Computed values

r²SCAN run on Sc-doped monoclinic ZrO2 (P21/c) with Sc on 6.25% of cation sites and charge-compensating vacancies on 1.56% of O sites, epitaxial constraint: polar phase (001), biaxial strain -2%, orientation of lowest energy for this phase, 1 SQS, Zr30Sc2O63 (remark: not checked against measurements) finished: mean static dielectric constant at fixed strain = 18.7, out-of-plane static permittivity at fixed strain, long axis along the film normal and twofold axis in plane = 16.2, mean optical dielectric constant = 4.83, smallest principal static relative permittivity, strain-clamped = 16.0, middle principal static relative permittivity at fixed strain = 19.9, largest principal static dielectric constant at fixed strain = 20.4
LDA run on tetragonal P42/nmc HfO2 with Al substituting 6.25% of the cation sites and charge-compensating vacancies on 1.56% of the O sites, epitaxial constraint: polar phase (001), biaxial strain +1%, orientation of lowest energy for this phase, 1 SQS, Hf30Al2O63 (remark: the same calculation in r2SCAN+rVV10 missed its lab check; the tetragonal cell is distorted, and is tetragonal only on average) finished: mean static dielectric constant at fixed strain = 29.1, out-of-plane static dielectric constant (constant strain, c axis in plane) = 33.7, smallest principal static relative permittivity, strain-clamped = 21.0, middle principal static relative permittivity at fixed strain = 32.1, largest principal static dielectric constant at fixed strain = 34.2
r2SCAN+rVV10 with PBEsol's Born charges and ε∞ run on a (001) superlattice of rutile TiO2 and ZrO2, 1 and 1 cation planes in turn, stress-free, space group Cmc21, the ideal rutile cell's axes a ≤ b, single domain at 0 K and fixed strain (remark: this method missed its lab check; the cell is polar, so this may be a frozen ferroelectric's response; undoped rutile TiO2 comes out much too soft) finished: orientationally averaged static dielectric constant = 43.0, out-of-plane static dielectric constant = 44.6, a-axis static dielectric constant = 42.2, static κ along the b axis = 42.2, static relative permittivity along the c axis = 44.6
LDA run on t-ZrO2 (space group P42/nmc) co-doped with 3.12% La and 3.12% Y on cation sites plus 1.56% compensating V_O per O site, stress-free, Zr30LaYO63 SQS supercell, one configuration (remark: the same calculation in r2SCAN+rVV10 missed its lab check) finished: mean static dielectric constant at fixed strain = 38.6, smallest principal static relative permittivity, strain-clamped = 22.9, middle principal static relative permittivity at fixed strain = 44.0, largest principal static dielectric constant at fixed strain = 48.8
LDA run on tetragonal P42/nmc Hf0.5Zr0.5O2 with Y substituting 6.25% of the cation sites and charge-compensating vacancies on 1.56% of the O sites, epitaxial constraint: polar phase (001), biaxial strain -3%, orientation of lowest energy for this phase, 1 SQS, Hf15Zr15Y2O63 (remark: the same calculation in r2SCAN+rVV10 missed its lab check) finished: mean static dielectric constant at fixed strain = 33.4, total (electronic + ionic) out-of-plane dielectric constant at fixed strain, with the fourfold axis normal to the film = 20.9, smallest principal static relative permittivity, strain-clamped = 20.9, middle principal static relative permittivity at fixed strain = 36.8, largest principal static dielectric constant at fixed strain = 42.5
PBEsol run on polar Pca2₁ phase of Hf0.5Zr0.5O2 with 3.12 cat.% Zn and compensating vacancies on 1.56% of O sites, (111) epitaxial film, 0% biaxial strain, alloy modeled by one Zr16Hf15ZnO63 SQS (remark: not checked against measurements) finished: mean static dielectric constant at fixed strain = 24.4, through-thickness static dielectric constant at fixed strain = 24.5, mean optical dielectric constant = 5.29, ε_11^S (static, a = long axis) = 21.2, b-axis static k value at fixed strain = 26.4, polar-axis (c) static dielectric constant, strain-clamped = 25.7
r²SCAN run on polar Pca2₁ phase of Hf0.5Zr0.5O2 with 6.25 cat.% La and compensating vacancies on 1.56% of O sites, (111) epitaxial film, +2% biaxial strain, alloy modeled by one Hf15Zr15La2O63 SQS (remark: not checked against measurements) finished: mean static dielectric constant at fixed strain = 29.0, through-thickness static dielectric constant at fixed strain = 27.0, mean optical dielectric constant = 4.82, ε_11^S (static, a = long axis) = 23.0, b-axis static k value at fixed strain = 29.7, polar-axis (c) static dielectric constant, strain-clamped = 34.2
LDA run on vacancy-compensated P42/nmc ZrO2 with 12.5 cation% Y and 3.12% of the O sites empty (dopants filling adjacent cation layers in sequence, layer normal along c of the polar phase), Zr28Y4O62 supercell, cell shape and volume relaxed to zero stress (remark: the same calculation in r2SCAN+rVV10 missed its lab check; the cell is held, and may deform if free) finished: mean static dielectric constant at fixed strain = 30.6, smallest principal static relative permittivity, strain-clamped = 28.8, middle principal static relative permittivity at fixed strain = 30.9, largest principal static dielectric constant at fixed strain = 32.3